| Crystal | System | Functional | Remark | Gibbs free energy of the product complex relative to the separated reactants at 25 °C [kJ/mol] |
|---|---|---|---|---|
| cleavage of the Hf–O bond by the oxygen atom of NH2OH in a Hf(OH)3-OHf(OH)3 cluster representing HfO2 in water | explicit solvation by 3 further H2O, 1 mol dm⁻³ etchant, mechanism in which the metal first coordinates the new ligand | ωB97M-V/C-PCM//B3LYP-D4 | this method missed its lab check; includes the metal's uptake of water; the metal may hold too few waters; forms with a further bridge, which can be much lower, were left out | -103.9 |
| aqueous cleavage of the Zn-O bond of Zn(OH)(H2O)2-OZn(OH)(H2O)2 (a cluster model of an oxide of In, Ga, Zn or Sn, such as IGZO or ITO) by two HF | microsolvated by 3 additional H2O, c(preassociated etchant) = 1 mol/L, entering ligand first adds to the metal center | PBE0-D3(BJ)/SMD//B3LYP-D4 | this method missed its lab check; includes the metal's uptake of water; the metal may hold too few waters; forms with a further bridge, which can be much lower, were left out | -62.1 |
| HF-induced splitting of GeCl(OH)2-OGeH3 (GeO2 model cluster) at its Ge–O bond under aqueous conditions | associative attack at 1 molar etchant, with 3 more water molecules included explicitly | ωB97M-V/SMD//B3LYP-D4 | this method missed its lab check | 8.7 |
| Ge-O bond breaking by OH⁻(aq) in GeO2 modeled as a GeCl(OH)2-OGeH3 cluster | associative attack at 1 molar etchant, with 3 more water molecules included explicitly | PBE0-D3(BJ)/SMD//B3LYP-D4 | this method missed its lab check | -33.5 |
| the aqueous cleavage of the Hf-O bond of HfF3-OSi(OH)3 (a cluster model of a silicate of Hf) by HF2⁻ | 3 further explicit waters, etchant at 1 mol/L, a path on which the metal first binds the new group | ωB97M-V/SMD//B3LYP-D4 | this method missed its lab check; includes the metal's uptake of water; the metal may hold too few waters; forms with a further bridge, which can be much lower, were left out | -144.0 |
| aqueous cleavage of the Si-O bond of Si(OH)3-OH by HF with acetic acid | 3 additional explicit water molecules, 1 M preassociated etchant, associative pathway | ωB97M-V/SMD//B3LYP-D4 | this method missed its lab check | -6.1 |
| aqueous cleavage of the Si-O bond of Si(OH)2-O in the ring Si(OH)2O(SiH2O) (a cluster model of strained SiO2) by acid hydrolysis with H3O⁺ | associative attack at 1 molar etchant, with 3 more water molecules included explicitly | PBE0-D3(BJ)/SMD//B3LYP-D4 | this method missed its lab check; probably too high, as the hydronium must stay beside the bond | -63.2 |
| aqueous cleavage of the Si-Si bond of Si(NH2)3-SiH3 (a cluster model of silicon-rich nitride) by HF | associative attack at 1 molar etchant, with 3 more water molecules included explicitly | PBE0-D3(BJ)/SMD//B3LYP-D4 | this method missed its lab check | -133.5 |
| H2F3⁻-induced Si–O bond scission in Si(CH3)(OH)2–OSiH3 (low-k OSG cluster model) in aqueous solution | associative attack at 1 molar etchant, with 3 more water molecules included explicitly | ωB97M-V/C-PCM//B3LYP-D4 | this method missed its lab check | 25.5 |
| Si(OSiH3)2(OCH3)–OSiH3 + H2O (aqueous Si–O cleavage, SiO2 cluster model) | in neat water with 3 additional explicit waters, associative route | ωB97M-V/SMD//B3LYP-D4 | this method missed its lab check | 28.5 |
| aqueous-phase attack of the HF2⁻ ion that cleaves the Si–N bond of Si(NHSiH3)2(OH)-NHSiH3 (a cluster representing silicon nitride) | associative attack at 1 molar etchant, with 3 more water molecules included explicitly | r²SCAN-D4/SMD//B3LYP-D4 | this method missed its lab check | -40.6 |
| aqueous cleavage of the B-N bond of B(NH2)(OH)-NHB(NH2)2 (a cluster model of boron nitride) by F⁻ | associative attack at 1 molar etchant, with 3 more water molecules included explicitly | DLPNO-CCSD(T)/CBS//B3LYP-D4 plus ωB97M-V/SMD solvation | this method missed its lab check | 36.2 |
| aqueous cleavage of the Si-H bond of Si(BH3⁻)(SiH3)(OH)-H (a cluster model of silicon with boron) by OH⁻ | associative attack at 1 molar etchant, with 3 more water molecules included explicitly | ωB97M-V/SMD//B3LYP-D4 | this method missed its lab check; continuum solvation is poor at so high a charge | -61.5 |
| the aqueous cleavage of the In-O bond of In(OH)2(H2O)-OIn(OH)2(H2O) (a cluster model of In2O3) by H2SO4 | 3 further explicit waters, etchant at 1 mol/L, its parts already together, a path on which the metal first binds the new group | ωB97M-V/C-PCM//B3LYP-D4 | this method missed its lab check; includes the metal's uptake of water; the metal may hold too few waters; forms with a further bridge, which can be much lower, were left out | -129.1 |
| cleavage by aqueous H3PO4 of the Si-O bond of the Si(OH)2-O unit in cyclic Si(OH)2O(SiH2O)2 (a model cluster for strained SiO2) | associative attack at 1 molar etchant, with 3 more water molecules included explicitly | ωB97M-V/SMD//B3LYP-D4 | this method missed its lab check | 10.4 |
| cleavage of the Si–Si bond in the Si cluster model SiH(SiH3)(OH)-SiH3 by aqueous HF2⁻ | associative attack at 1 molar etchant, with 3 more water molecules included explicitly | ωB97M-V/SMD//B3LYP-D4 | this method missed its lab check | -108.6 |
| HCl-induced splitting of Ti(OH)3-OTi(OH)3 (TiO2 model cluster) at its Ti–O bond under aqueous conditions | microsolvated by 3 additional H2O, c(preassociated etchant) = 1 mol/L, entering ligand first adds to the metal center | LC-ωPBE-D3(BJ)/SMD//B3LYP-D4 | this method missed its lab check; includes the metal's uptake of water; the metal may hold too few waters; forms with a further bridge, which can be much lower, were left out | 22.6 |
| aqueous cleavage of the Si-C bond of Si(OH)3-C≡CH (a cluster model of a low-k film, as made or after a plasma) by HF2⁻ | associative attack at 1 molar etchant, with 3 more water molecules included explicitly | ωB97M-V/SMD//B3LYP-D4 | this method missed its lab check | -62.0 |
| aqueous Ge(OH)3-OGeH3 + HF + H3O⁺ reaction (Ge–O cleavage, GeO2 cluster model) | 3 additional explicit water molecules, 1 M preassociated etchant, associative pathway | ωB97M-V/SMD//B3LYP-D4 | this method missed its lab check | 10.8 |
| aqueous-phase attack of the HF2⁻ ion that cleaves the Si–N bond of Si(NHSiH3)2F-NHSiH3 (a cluster representing silicon nitride) | associative attack at 1 molar etchant, with 3 more water molecules included explicitly | LC-ωPBE-D3(BJ)/SMD//B3LYP-D4 | this method missed its lab check | -32.4 |
| the aqueous cleavage of the Si-Si bond of SiH2(OH)-SiH3 (a cluster model of silicon) by OH⁻ | 3 further explicit waters, etchant at 1 mol/L, associative path | LC-ωPBE-D3(BJ)/SMD//B3LYP-D4 | this method missed its lab check | -98.5 |
| the aqueous cleavage of the Si-Si bond of SiH(SiH3)2-SiH3 (a cluster model of silicon) by OH⁻ | 3 further explicit waters, etchant at 1 mol/L, associative path | ωB97M-V/C-PCM//B3LYP-D4 | this method missed its lab check | -59.5 |
| H3O⁺-assisted hydrolysis of SiF3–CH3 (a cluster mimicking low-k organosilica) at the Si–C bond in water | 1 further explicit water, etchant at 1 mol/L, associative path | DLPNO-CCSD(T)/CBS//B3LYP-D4 plus ωB97M-V/SMD solvation | this method missed its lab check; a structure keeps a stray imaginary mode; with so few waters the separated reactants lie too high, so the etchant seems too reactive | -15.3 |
| Si–O bond cleavage in SiH(OH)2–OSiH3 (HSQ cluster model) by H3PO4 in aqueous solution | associative attack at 1 molar etchant, with 3 more water molecules included explicitly | LC-ωPBE-D3(BJ)/SMD//B3LYP-D4 | this method missed its lab check | 28.5 |